Calculated properties

Calculations on a neutral oxygen-site vacancy (site 3 of 3) in VSrP2O8 [C2/m] (48-atom simulation cell, with respect to the elemental phases) with r2SCAN yield a defect formation energy of 4.7 eV.
With PET-OMAD-S+D3(BJ) (machine-learned potential), we obtain for a neutral phosphorus-site vacancy (site 1 of 2) in AlGa5P2As4 [Pmm2] (24-atom simulation cell, with respect to the elemental phases) a defect formation energy of 2.7 eV.